Computed values

BaBe2Si2O7 (space group Pnma) by DFT-r2SCAN => gap slope with pressure 84.4 meV/GPa, theoretical gap slope with log volume -7.83 eV, theoretical least direct gap slope with log volume -7.68 eV, hydrostatic bulk modulus 92.8 GPa
C16H22O14P4Pr2 (space group P-1) by r2SCAN+rVV10 => elastic constant (C24) -1.0 GPa, elastic constant (C25) -6.8 GPa, elastic constant (C26) 4.3 GPa, elastic constant (C34) 15.5 GPa, elastic constant (C35) -5.4 GPa, elastic constant (C36) -0.3 GPa